## monoclinic HfO₂ [P2₁/c], Te_O defect, charge -1, spin 1/2, on the O site with 3 Hf at a mean 2.08 Å, about C1 symmetry, nucleus: Hf with 7 O at 2.05 to 2.28 Å, 5.45 Å from the atom with the most spin
hybrid DFT (HSE06) results
remark: hardly checked against measurements for such a metal; the orbital term is left out, and may be large; the isotropic part lacks core polarization
¹⁷⁷Hf isotropic hyperfine parameter a_iso: 8.70 MHz
¹⁷⁷Hf dipolar HFC A_dip (A∥ = A_iso + 2A_dip): -0.24 MHz